Simulation summary

With DFT (r2SCAN), we obtain for P on Si's site next to interstitial H in HfSiO4 (space group I41/amd) (charge -2) (remark: such values missed their lab check; the frozen core may make Si's shifts 10 to 20% too large) an initial-state Si 2p core-level binding energy shift relative to the pristine crystal for an atom 1.9 Å from the defect center of -0.98 eV and an initial-state Si 2p core-level binding energy shift relative to the pristine crystal for an atom 3.8 Å from the defect center of -0.40 eV.